Simulation summary

Formula & Space group & System & Functional & Remark & Formation energy [eV] \\
\hline
calcite-type InBO3 & R-3c & neutral In vacancy, 40-atom cell, from the pure elements & DFT (PBEsol) & - & 9.6 \\
BaPbS2O8 & Pmc21, No. 26 & neutral vacant oxygen site (Va_O) (site 6 of 6), 24-atom supercell, elemental reference states & SCAN & doubtful: it includes the strain energy of another functional's geometry & 3.0 \\
WMoSi4 & C2/m, No. 12 & neutral vacant silicon site (Va_Si) (next to 2 Mo, 5 Si and 3 W), 36-atom supercell, elemental reference states & DFT (PBEsol) & - & 3.0 \\
Zr2SiGeO8 & C2, No. 5 & neutral germanium-on-zirconium antisite (Ge_Zr) (site 2 of 2), 24-atom supercell, elemental reference states & DFT (PBEsol) & doubtful: it relaxed to a cell whose proportions differ from the given one's by over 8% & 7.5 \\
MgH4ZnO4 & - & neutral vacant oxygen site (Va_O) (2-fold site) in a sheet, 20-atom supercell, elemental reference states & DFT (PBE) & - & 3.5 \\
Si4Ge3Sn & P3m1 & neutral Si vacancy (next to 1 Ge and 3 Sn), 32-atom cell, from the pure elements & vdW-DF-cx & doubtful: it includes the strain energy of another functional's geometry & 0.8 \\
AlB5As6 & Pm & neutral B vacancy (site 4 of 5), 24-atom cell, from the pure elements & PBE+D3 & doubtful: it includes the strain energy of another functional's geometry & 1.5 \\
lithium chloride & Immm, No. 71 & neutral vacant chlorine site (Va_Cl), biaxially strained by +1.5% in the (110) plane, supercell of 54 atoms, chlorine-rich & SevenNet-0+D3(BJ) (machine-learned potential) & - & 2.7 \\
HfZr4C2N3 & Cm & neutral H interstitial, 30-atom cell, from the pure elements & DFT (PBE) & - & 1.3 \\
TiNiSi2 & P4/mmm, No. 123 & neutral vacant silicon site (Va_Si) (site 2 of 2), 32-atom supercell, elemental reference states & DFT (LDA) & doubtful: it includes the strain energy of another functional's geometry & -0.9 \\
MgZn3O4 & Cm, No. 8 & neutral vacant magnesium site (Va_Mg) (site 1 of 2), 32-atom supercell, elemental reference states & MACE-MPA-0 (machine-learned potential) & - & 6.9 \\
4Hb-TaSe2 & P63/mmc & neutral Ta vacancy (site 1 of 2), 36-atom cell, Se-rich & PBE+D3(BJ) & - & 1.4 \\
AgTaS3 & Cmcm & neutral Ag-on-Ta antisite, 30-atom cell, from the pure elements & DFT (r2SCAN) & doubtful: it includes the strain energy of another functional's geometry & 5.3 \\
Na2TaNbO6 & R3, No. 146 & neutral vacant sodium site (Va_Na) (site 2 of 2), 40-atom supercell, elemental reference states & MACE-MPA-0+D3(BJ) (machine-learned potential) & - & 3.8 \\
GeSi2 & Cm, No. 8 & neutral vacant germanium site (Va_Ge) (site 1 of 4), 36-atom cell, Ge-rich growth conditions & DFT (PBEsol) & doubtful: it includes the strain energy of another functional's geometry & 3.2 \\
ZrSnSe4 & P-3m1, No. 164 & neutral vacant selenium site (Va_Se) (site 2 of 4), 36-atom supercell, elemental reference states & PBE+D3(BJ) & - & 3.1 \\